DFT-r2SCAN predicts that O₆SiSnZn₂ (space group R3) (+1.2% biaxial strain in the (11-20) plane) has an atomic volume of 9.9 Å3/atom.

PET-OMAD-S (machine-learned potential) gives CsMg₂RbSb₂ (space group P4mm) a stiffness matrix element C44 of 8.25 GPa, a VRH Poisson's ratio of 0.251, a longitudinal acoustic velocity (polycrystalline average) of 2.920 km/s, a polycrystalline transverse sound velocity of 1.684 km/s and a Debye temperature from elastic constants of 171.4 K.

DFT-HSE06 predicts that CuGeSiZr (space group P4/nmm) (remark: without LO-TO splitting) has a top zone-centre optical mode of 346 1/cm.

DFT-HSE06 gives As₄GaIn₄P (space group Imm2) (-2.4% uniaxial strain along [010]) a calculated direct gap Eg,dir of 0.569 eV, a strain energy of 4.496 meV atom⁻¹ and an applied uniaxial stress (σ > 0 for tension) of -2.260 GPa.